Calculated properties

Within r²SCAN+rVV10, a loss peak (mostly the O-H stretch of weakly hydrogen-bonded OH bonded to Si) in the infrared difference spectrum (after less before, reacting groups only, field normal to the surface, 20 cm-1 line width) of the step Al-O-H* + Hf(NMe2)4 → Al-O-Hf(NMe2)3* + HNMe2 (earlier: AlMe3 monomer binds at O-H and loses Me as CH4, then H2O replaces the grafted group's Me with OH, releasing CH4 (twice)) on alpha-cristobalite SiO2 (101) surface carrying 4.9 × 10¹⁴ single silanols/cm² (1.6 nm² cell) (remark: such values missed their lab check in r2SCAN+rVV10; the product may have lower forms) is found to have a band position (harmonic approximation) of 3773 1/cm.
Within rev-vdW-DF2, the band of the C-H stretch of CH3 bonded to C (the higher in wavenumber of 2 such; one mode per cell) at the reacting site after the step Pt(MeCp)Me3 → Pt(MeCp)Me2* + Me* on Ir(111) with no preadsorbed species (1.0 nm² cell) (remark: such values missed their lab check in r2SCAN+rVV10; other bonds also changed, which the equation doesn't show; the product may have lower forms) is found to have a band position (harmonic approximation) of 2957 1/cm.
The band of the torsion of OH bonded to Hf (mixed with the Hf-O stretch of OH bonded to Hf; motion of the slab's own bonds; 3 modes per cell) at the reacting site before the step O-H* + HfI4 → O-HfI3* + HI on hydroxylated monoclinic HfO2(-111) slab carrying 2.3 bridging and 2.3 terminal OH groups per square nanometer (1.3 nm² cell) was studied in GGA-PBEsol (remark: such values missed their lab check in r2SCAN+rVV10; less sure, as it couples to atoms that were held), where its intensity-weighted mean harmonic frequency equals 524 1/cm.
Within r²SCAN, N on Ge's site next to Sn on Ge's site in diamond-cubic Ge (space group Fd-3m) (at the measured lattice, charge +1, C3v symmetry, local vibrational mode: the 2nd highest of 2, 2-fold degenerate) is found to have a harmonic wavenumber ν̃ of 399 1/cm, a harmonic frequency calculated in the 64-atom host supercell with one k-point of 403 1/cm and a localised-mode wavenumber in the harmonic approximation for ¹⁵N rather than ¹⁴N on the defect's N site of 387 1/cm.
The band of the skeletal bend at Mo bonded to Cl and three O (mixed with the torsion of OH bonded to Si; 2 modes per cell) at the reacting site after the step O-H* + MoO2Cl2 → O-MoO2Cl* + HCl on OH/Si(111) at 1 ML coverage (one OH atop each surface Si) (1.2 nm² cell) was studied in r²SCAN+rVV10 (remark: an idealized termination; the product may have lower forms), where its intensity-weighted mean harmonic frequency equals 340 1/cm.
The band of the symmetric Ti-O stretch of O bonded to three Ru and Ti (mixed with the Ru-O stretch of O bonded to three Ru and Ti; one mode per cell) at the reacting site after the step Ti(NMe2)4 → Ti(NMe2)3* + NMe2* on Ru(0001) with a (2×2) O adlayer at quarter-monolayer coverage in hcp hollows (1.0 nm² cell) was studied in r²SCAN+rVV10 (remark: such values missed their lab check in r2SCAN+rVV10; the product may have lower forms), where its band position (harmonic approximation) equals 597 1/cm and its harmonic band position after H → D exchange equals 596 1/cm.
Within rev-vdW-DF2, the band of the O-H stretch of hydrogen-bonded OH bonded to Ga and In (one mode per cell) at the reacting site after the step O-H* + TiCl4 → O-TiCl3* + HCl on InGaZnO4 (amorphous, surface OH: 6.9 nm⁻²) (1.2 nm² cell) (remark: such values missed their lab check in r2SCAN+rVV10; one small patch, and a learned potential made the glass; the product may have lower forms) is found to have a band position (harmonic approximation) of 3444 1/cm.
Within GGA-PBEsol, the band of the symmetric N-H stretch of weakly hydrogen-bonded NH2 bonded to Si (2 modes per cell) at the reacting site after the step N-H* + HfBr4 → N-HfBr3* + HBr on β-Si3N4(0001) with 6.0 NH2/nm² and 6.0 NH/nm² (1.5 nm² cell) (remark: such values missed their lab check in r2SCAN+rVV10; the product may have lower forms) is found to have an intensity-weighted mean harmonic frequency of 3311 1/cm.
Within r²SCAN, a defect pair of sulfur substituting for nitrogen and interstitial fluorine in α-gallium nitride (charge 0, Cs symmetry, local vibrational mode: the highest of 7, mostly of atoms other than the defect's F) is found to have a harmonic wavenumber ν̃ of 790 1/cm.